Br3F [Cmc21], at 4 gigapascals
functional: rev-vdW-DF2
harmonic mean of the directional hole effective masses: 1.397 m0

double perovskite strontium aluminum niobate, (001) plane strained biaxially by -1.5%
functional: DFT-r2SCAN
remark: doubtful
harmonic mean of the directional hole effective masses: 1.171 m0